First-principles data

PBEsol ΔSCF on HSE06 geometries gives a Si atom (bonded to 2 O at 1.63 to 1.66 Å and 2 Si at 2.37 to 2.43 Å; 3.8 Å from the defect's centre; 2.1 Å into the Si from the interface) at a Si vacancy (charge 0; 2.1 Å into the Si from the interface) in a stack of SiO<sub>2</sub> on Si(001), 1.5% biaxial tensile strain (remark: atoms' shifts narrowly missed their lab check; one small model of the interface; atoms move off their sites; the frozen core made Si's shifts 12% too large in test molecules) a Si 2p BE shift vs. the same atom without the defect of 0.82 eV, a Si 2p binding-energy shift excluding final-state screening, vs. the same atom with no defect of 0.56 eV and a final-state term of ΔE<sub>B</sub>(Si 2p) relative to the same atom in the defect-free model of 0.26 eV.
PBEsol ΔSCF on HSE06 geometries predicts that a Si atom (bonded to 4 C at 1.86 to 1.89 Å; 2.5 Å from the defect's centre; 1.4 Å into the 4H-SiC from the interface at the C face (000-1) of 4H-SiC) at a C dangling bond (backed by three Si) with added NH2 (charge 0; 0.6 Å into the amorphous SiO2 from the interface at the C face (000-1) of 4H-SiC) in a stack of SiO<sub>2</sub> on 4H-SiC(0001) and (000-1) (remark: atoms' shifts narrowly missed their lab check; one small model of the interface; the frozen core made Si's shifts 12% too large in test molecules) has a Si 2p BE shift (reference: mean peak position inside defect-free 4H-SiC) of -0.19 eV, a Si 2p core-level shift in the initial-state approximation, relative to the average for atoms inside the 4H-SiC in the absence of the defect of -0.29 eV and a final-state term of ΔBE(Si 2p) vs. avg. BE inside defect-free 4H-SiC of 0.10 eV.
HSE06 ΔSCF on r2SCAN geometries predicts that a substitutional Bi impurity at the Hf site in hafnon (hafnium silicate) (charge +1, atom: Si with 4 O at 1.61 to 1.64 Å, 3.0 Å from the defect) (remark: such values missed their lab check; the frozen core may make Si's shifts 10 to 20% too large) has a Si 2p XPS chemical shift relative to the defect-free host of 0.47 eV.